crystal	case	method	remark	result
heavily doped Si (Fd-3m) with V substituting for 1.56% of the host atoms (7.7×10²⁰ cm⁻³)	neutral dopants in a periodic supercell, undoped r2SCAN lattice parameters, without SOC	LAK on r2SCAN geometries	not checked against measurements; the conduction band edge is ill-defined	doping-induced shift of the lowest majority-spin CBM sublevel 0.000 eV; spectral weight of the lowest-energy component of the split conduction band edge E<sub>c</sub> for majority-spin electrons 50 %; doping-induced shift of the second-lowest sublevel of the split conduction band edge (majority spin) 0.202 eV; w<sub>2</sub> of the split conduction band minimum (majority spin) 21 %; doping-induced energy shift of the 3rd-lowest sublevel of the split conduction band edge, majority spin 0.317 eV; spectral weight of the third-lowest level into which the conduction band edge splits, majority spin 19 %
GaSb (F-43m) with Pb on 3.12% of the Ga sites (5.5×10²⁰ cm⁻³)	periodic array of neutral dopants, at the undoped r2SCAN+rVV10 lattice, no spin-orbit coupling	r2SCAN meta-GGA	not checked against measurements; its carriers are neither clearly free nor bound	energy of the lowest split conduction-band-edge level in the doped crystal relative to the undoped edge -0.283 eV; spectral weight of the lowest CBM-derived level 19 %; doping-induced shift of the second-lowest level of the split conduction band edge -0.008 eV; CB-edge spectral weight in the 2nd-lowest split level 79 %
c-Ge (Fd-3m) containing 1.4×10²¹ S atoms per cm³ on lattice sites (3.12 at.%)	periodic charge-neutral doping, pristine r2SCAN lattice constants, SOC not included, using the L-valley conduction band edge	HSE06 on r2SCAN geometries	not checked against measurements; its carriers are neither clearly free nor bound; the conduction band edge is ill-defined	energy of the lowest split conduction-band-edge level in the doped crystal relative to the undoped edge -0.891 eV; spectral weight of the lowest CBM-derived level 20 %; doping-induced shift of the second-lowest level of the split conduction band edge -0.067 eV; CB-edge spectral weight in the 2nd-lowest split level 72 %
InP (F-43m) with N on 6.25% of the P sites (1.2×10²¹ cm⁻³)	periodic array of neutral dopants, at the undoped r2SCAN+rVV10 lattice, no spin-orbit coupling	r2SCAN meta-GGA	not checked against measurements	energy of the lowest split conduction-band-edge level in the doped crystal relative to the undoped edge -0.592 eV; spectral weight of the lowest CBM-derived level 78 %; doping-induced shift of the second-lowest level of the split conduction band edge 1.030 eV; CB-edge spectral weight in the 2nd-lowest split level 12 %; doping-induced shift of the third-lowest CBM sublevel 1.628 eV; SW of the third-lowest conduction-band-edge sublevel 7 %
4H-SiC:Mg (P63mc, 1.56% of C sites, [Mg] = 7.6×10²⁰ cm⁻³)	supercell with periodic neutral dopants, hexagonal site, 4 nearest-neighbour Si, lattice vectors of the undoped host (r2SCAN), site symmetry m, scalar-relativistic (no SOC)	HSE06 on r2SCAN geometries	not checked against measurements; another form is close in energy, and other methods may prefer it	ΔE on doping of the lowest split CBM level (minority spin) -1.692 eV; spectral weight of the lowest component of the split conduction band minimum in the minority-spin channel 8 %; ΔE on doping, 2nd-lowest split CBM level (minority spin) 0.034 eV; spectral weight of the second-lowest CBM-derived level (minority spin) 62 %; shift upon doping of the third-lowest split CB-edge level, spin-minority 0.241 eV; percentage spectral weight of the third-lowest split CBM level, minority-spin channel 12 %
Ti-substituted rutile GeO<sub>2</sub> (P42/mnm) ([Ti] = 2.2×10²¹ cm⁻³, 6.25% of Ge sites)	neutral dopants in a periodic supercell, undoped r2SCAN lattice parameters, without SOC	HSE06 on r2SCAN geometries	not checked against measurements	energy of the lowest split conduction-band-edge level in the doped crystal relative to the undoped edge 0.261 eV; spectral weight of the lowest CBM-derived level 65 %; doping-induced shift of the second-lowest level of the split conduction band edge 0.334 eV; CB-edge spectral weight in the 2nd-lowest split level 26 %
In2O3 (Ia-3) with Pb on 3.12% of the In sites (9.5×10²⁰ cm⁻³)	periodic array of neutral dopants, site beside 6 O, at the undoped r2SCAN lattice, site symmetry 2, no spin-orbit coupling	LAK on r2SCAN geometries	not checked against measurements; another form is close in energy, and other methods may prefer it; its carriers are neither clearly free nor bound; the conduction band edge is ill-defined	doping-induced shift of the lowest majority-spin CBM sublevel -0.345 eV; spectral weight of the lowest-energy component of the split conduction band edge E<sub>c</sub> for majority-spin electrons 82 %; doping-induced shift of the second-lowest sublevel of the split conduction band edge (majority spin) 1.115 eV; w<sub>2</sub> of the split conduction band minimum (majority spin) 17 %
Mn-doped Si<sub>3</sub>Ge (P-4m2, 6.25% of Ge sites substituted, 7.5×10²⁰ cm⁻³)	ordered alloy, periodically repeated neutral dopants, lattice constants fixed at the undoped r2SCAN values, no SOC	r2SCAN meta-GGA	not checked against measurements	ΔE on doping of the lowest split CBM level (minority spin) -0.023 eV; spectral weight of the lowest component of the split conduction band minimum in the minority-spin channel 66 %; ΔE on doping, 2nd-lowest split CBM level (minority spin) 0.305 eV; spectral weight of the second-lowest CBM-derived level (minority spin) 25 %
GaAlAs<sub>2</sub> (P-4m2) at a substitutional Se doping level of 1.4×10²¹/cm³ (6.25% of As positions)	ordered alloy, periodically repeated neutral dopants, lattice constants fixed at the undoped r2SCAN values, no SOC	TASK on r2SCAN geometries	not checked against measurements	energy of the lowest split conduction-band-edge level in the doped crystal relative to the undoped edge -0.188 eV; spectral weight of the lowest CBM-derived level 49 %; doping-induced shift of the second-lowest level of the split conduction band edge -0.079 eV; CB-edge spectral weight in the 2nd-lowest split level 50 %
γ-InSe (R3m) doped with Cl on 6.25% of the Se sites (1.1×10²¹ cm⁻³)	bulk layered solid, neutral supercell doping, In-bonded site (3 neighbors) in the +z half of its layer, frozen undoped r2SCAN+rVV10 lattice, scalar-relativistic (no SOC)	TASK on r2SCAN+rVV10 geometries	not checked against measurements; its carriers are neither clearly free nor bound; the conduction band edge is ill-defined	doping-induced shift of the lowest majority-spin CBM sublevel -0.630 eV; spectral weight of the lowest-energy component of the split conduction band edge E<sub>c</sub> for majority-spin electrons 27 %; doping-induced shift of the second-lowest sublevel of the split conduction band edge (majority spin) 0.024 eV; w<sub>2</sub> of the split conduction band minimum (majority spin) 69 %
GaAlAs2 (P-4m2) with C on 3.12% of the Ga sites (3.4×10²⁰ cm⁻³)	ordered alloy, periodic array of neutral dopants, at the undoped r2SCAN lattice, no spin-orbit coupling	r2SCAN meta-GGA	not checked against measurements	energy of the lowest split conduction-band-edge level in the doped crystal relative to the undoped edge -0.831 eV; spectral weight of the lowest CBM-derived level 13 %; doping-induced shift of the second-lowest level of the split conduction band edge -0.044 eV; CB-edge spectral weight in the 2nd-lowest split level 46 %; doping-induced shift of the third-lowest CBM sublevel 0.049 eV; SW of the third-lowest conduction-band-edge sublevel 20 %
SiGe (F-43m) with S on 6.25% of the Si sites (1.5×10²¹ cm⁻³)	ordered alloy, periodic array of neutral dopants, at the undoped r2SCAN lattice, site symmetry -43m, no spin-orbit coupling	TASK on r2SCAN geometries	not checked against measurements; another form is close in energy, and other methods may prefer it; its carriers are neither clearly free nor bound; the conduction band edge is ill-defined	energy of the lowest split conduction-band-edge level in the doped crystal relative to the undoped edge -0.419 eV; spectral weight of the lowest CBM-derived level 50 %; doping-induced shift of the second-lowest level of the split conduction band edge 0.144 eV; CB-edge spectral weight in the 2nd-lowest split level 39 %; doping-induced shift of the third-lowest CBM sublevel 0.770 eV; SW of the third-lowest conduction-band-edge sublevel 8 %
Zn2SnO4 (P4122) with Si on 12.5% of the Zn sites (3.1×10²¹ cm⁻³)	periodic array of neutral dopants, site beside 4 O, at the undoped r2SCAN lattice, site symmetry 1, no spin-orbit coupling	TASK on r2SCAN geometries	not checked against measurements; the host is distorted throughout the cell; the conduction band edge is ill-defined	energy of the lowest split conduction-band-edge level in the doped crystal relative to the undoped edge -1.261 eV; spectral weight of the lowest CBM-derived level 61 %; doping-induced shift of the second-lowest level of the split conduction band edge 0.868 eV; CB-edge spectral weight in the 2nd-lowest split level 25 %
O-substituted BP (F-43m, P-site dopant fraction 3.12%, dopant concentration 1.3×10²¹ cm⁻³)	neutral impurities periodically arranged on sites of 3m symmetry, undoped crystal's r2SCAN cell dimensions, no spin-orbit interaction	r2SCAN meta-GGA	not checked against measurements	ΔE on doping of the lowest split CBM level (minority spin) -0.121 eV; spectral weight of the lowest component of the split conduction band minimum in the minority-spin channel 50 %; ΔE on doping, 2nd-lowest split CBM level (minority spin) 0.182 eV; spectral weight of the second-lowest CBM-derived level (minority spin) 34 %; shift upon doping of the third-lowest split CB-edge level, spin-minority 0.528 eV; percentage spectral weight of the third-lowest split CBM level, minority-spin channel 12 %
Te-substituted AlSb (F-43m, Sb-site dopant fraction 6.25%, dopant concentration 1.1×10²¹ cm⁻³)	periodic doping, neutral charge state, lattice vectors held at pristine r2SCAN+rVV10 values, SOC off	r2SCAN meta-GGA	not checked against measurements	energy of the lowest split conduction-band-edge level in the doped crystal relative to the undoped edge -0.088 eV; spectral weight of the lowest CBM-derived level 91 %; doping-induced shift of the second-lowest level of the split conduction band edge 0.160 eV; CB-edge spectral weight in the 2nd-lowest split level 8 %
MgZnO2 (Pmc21) with Si on 12.5% of the Zn sites (2.6×10²¹ cm⁻³)	ordered alloy, periodic array of neutral dopants, at the undoped r2SCAN lattice, site symmetry m, no spin-orbit coupling	LAK on r2SCAN geometries	not checked against measurements; the host is distorted throughout the cell; the conduction band edge is ill-defined	energy of the lowest split conduction-band-edge level in the doped crystal relative to the undoped edge -1.127 eV; spectral weight of the lowest CBM-derived level 51 %; doping-induced shift of the second-lowest level of the split conduction band edge 1.328 eV; CB-edge spectral weight in the 2nd-lowest split level 38 %
cubic SrTiO3 (Pm-3m) with Si on 6.25% of the Ti sites (1.0×10²¹ cm⁻³)	periodic array of neutral dopants, at the undoped r2SCAN lattice, no spin-orbit coupling	r2SCAN meta-GGA	not checked against measurements	energy of the lowest split conduction-band-edge level in the doped crystal relative to the undoped edge 0.029 eV; spectral weight of the lowest CBM-derived level 89 %; doping-induced shift of the second-lowest level of the split conduction band edge 0.218 eV; CB-edge spectral weight in the 2nd-lowest split level 7 %
Ge-doped AlSb (F-43m, 5.4×10²⁰ cm⁻³, 3.12% of Al sites substituted)	periodic doping, neutral charge state, lattice vectors held at pristine r2SCAN+rVV10 values, SOC off	HSE06 on r2SCAN geometries	not checked against measurements	ΔE on doping of the lowest split CBM level (minority spin) -0.335 eV; spectral weight of the lowest component of the split conduction band minimum in the minority-spin channel 13 %; ΔE on doping, 2nd-lowest split CBM level (minority spin) 0.027 eV; spectral weight of the second-lowest CBM-derived level (minority spin) 85 %
InSb (F-43m) with C on 3.12% of the Sb sites (4.5×10²⁰ cm⁻³)	periodic array of neutral dopants, at the undoped r2SCAN+rVV10 lattice, no spin-orbit coupling	r2SCAN meta-GGA	not checked against measurements; the doped cell's gap is inverted	energy of the lowest split conduction-band-edge level in the doped crystal relative to the undoped edge -0.218 eV; spectral weight of the lowest CBM-derived level 84 %; doping-induced shift of the second-lowest level of the split conduction band edge 0.576 eV; CB-edge spectral weight in the 2nd-lowest split level 11 %
4H-SiC (P63mc) with a substitutional V concentration of 3.0×10²¹/cm³ (6.25% of Si lattice sites)	periodic array of neutral dopants, site beside 4 C (quasi-cubic), at the undoped r2SCAN lattice, no spin-orbit coupling	r2SCAN meta-GGA	not checked against measurements	ΔE on doping of the lowest split CBM level (minority spin) -0.079 eV; spectral weight of the lowest component of the split conduction band minimum in the minority-spin channel 76 %; ΔE on doping, 2nd-lowest split CBM level (minority spin) 0.323 eV; spectral weight of the second-lowest CBM-derived level (minority spin) 8 %
c-Si (Fd-3m) containing 1.5×10²¹ S atoms per cm³ on lattice sites (3.12 at.%)	neutral dopants in a periodic supercell, undoped r2SCAN lattice parameters, without SOC	r2SCAN meta-GGA	not checked against measurements; its carriers are neither clearly free nor bound; the conduction band edge is ill-defined	energy of the lowest split conduction-band-edge level in the doped crystal relative to the undoped edge -0.325 eV; spectral weight of the lowest CBM-derived level 62 %; doping-induced shift of the second-lowest level of the split conduction band edge 0.244 eV; CB-edge spectral weight in the 2nd-lowest split level 31 %
bismuth-doped diamond (Fd-3m, 1.56% of C sites substituted, 2.8×10²¹ cm⁻³)	neutral dopants in a periodic supercell, undoped r2SCAN lattice parameters, without SOC	LAK on r2SCAN geometries	not checked against measurements; its carriers are neither clearly free nor bound; the conduction band edge is ill-defined	energy of the lowest split conduction-band-edge level in the doped crystal relative to the undoped edge -0.270 eV; spectral weight of the lowest CBM-derived level 39 %; doping-induced shift of the second-lowest level of the split conduction band edge -0.190 eV; CB-edge spectral weight in the 2nd-lowest split level 44 %; doping-induced shift of the third-lowest CBM sublevel 0.321 eV; SW of the third-lowest conduction-band-edge sublevel 7 %
MgZnO<sub>2</sub> (Pmc2₁) containing 6.6×10²⁰ cm⁻³ W dopants on Mg sites (W occupancy of 3.12% of the Mg sites)	ordered-alloy crystal, periodically repeated neutral dopant, fixed undoped r2SCAN cell, mirror-only (m) site, no spin–orbit coupling	LAK on r2SCAN geometries	not checked against measurements; another form is close in energy, and other methods may prefer it	doping-induced shift of the lowest majority-spin CBM sublevel -0.774 eV; spectral weight of the lowest-energy component of the split conduction band edge E<sub>c</sub> for majority-spin electrons 27 %; doping-induced shift of the second-lowest sublevel of the split conduction band edge (majority spin) 0.234 eV; w<sub>2</sub> of the split conduction band minimum (majority spin) 69 %
MoTe<sub>2</sub> (2H polytype, P63/mmc) containing 5.4×10²⁰ N atoms per cm³ on 2.08% of its Te lattice sites	non-SOC calculation, bulk layered phase, ordered array of charge-neutral dopants, undoped lattice constants from r2SCAN+rVV10	r2SCAN on r2SCAN+rVV10 geometries	not checked against measurements; its carriers are neither clearly free nor bound	ΔE on doping of the lowest split CBM level (minority spin) 0.028 eV; spectral weight of the lowest component of the split conduction band minimum in the minority-spin channel 50 %; ΔE on doping, 2nd-lowest split CBM level (minority spin) 0.129 eV; spectral weight of the second-lowest CBM-derived level (minority spin) 31 %